{"formula": "ScTaO₄", "sg": "I4̄m2", "xc": "r²SCAN", "remark": "doubtful: it includes the strain energy of another functional's geometry", "formation energy [eV per atom]": -3.47}
{"formula": "Rb₂LiTe₃", "sg": "Cmcm", "xc": "PET-OMat-S (machine-learned potential)", "formation energy [eV per atom]": -0.76}
{"formula": "cubic GeTe", "sg": "Fm-3m", "xc": "LDA+SOC", "formation energy [eV per atom]": -0.08, "measured": "GeTe (R3m): formation enthalpy = -33.5 kJ/mol"}
{"formula": "Zn2SeTe", "sg": "P-4m2", "xc": "GGA-PBE", "remark": "doubtful: it includes the strain energy of another functional's geometry", "formation energy [eV per atom]": -0.62}
{"formula": "tetragonal TlS", "sg": "I4/mcm", "xc": "PET-OMAD-S (machine-learned potential)", "formation energy [eV per atom]": -0.22, "measured": "formation enthalpy = -52.72 kJ/mol (298 K)"}
{"formula": "CoCu₅", "sg": "P3̄m1", "xc": "GGA-PBEsol", "formation energy [eV per atom]": 0.05}
{"formula": "LaIrGe₃", "sg": "I4mm", "xc": "GGA-PBEsol", "formation energy [eV per atom]": -0.70}
{"formula": "NaNbO₃", "sg": "Amm2", "xc": "DFT-LDA", "formation energy [eV per atom]": -2.89, "measured": "NaNbO3 (orthorhombic, Pbcm): formation enthalpy = -1287 kJ/mol (298 K)"}
{"formula": "CoRh", "sg": "P3m1", "xc": "MACE-MPA-0 (machine-learned potential)", "formation energy [eV per atom]": 0.08}
{"formula": "Mo4GaTe8", "sg": "F-43m", "xc": "GGA-PBE", "formation energy [eV per atom]": -0.25}
{"formula": "PbCd₂S₃", "sg": "Cc", "case": "ordered P1 structure", "xc": "RPBE", "formation energy [eV per atom]": -0.53}
{"formula": "Ba₄Zr₃TaO₁₂", "sg": "Im3̄m", "xc": "MACE-MPA-0 (machine-learned potential)", "formation energy [eV per atom]": -3.31}
{"formula": "GeSi₂", "sg": "P3m1", "xc": "r²SCAN", "formation energy [eV per atom]": 0.03}
{"formula": "NiSe", "sg": "F-43m", "xc": "SevenNet-0 (machine-learned potential)", "remark": "doubtful: it includes the strain energy of another functional's geometry", "formation energy [eV per atom]": -0.30, "measured": "NiSe (phase not stated): formation enthalpy = -14.1 kcal/mol (298 K)"}
{"formula": "Al3BN4", "sg": "P3m1", "xc": "PET-OMat-S (machine-learned potential)", "formation energy [eV per atom]": -1.17}
{"formula": "InTaSe4", "sg": "P-6m2", "xc": "r²SCAN+D3(BJ)", "formation energy [eV per atom]": -0.52}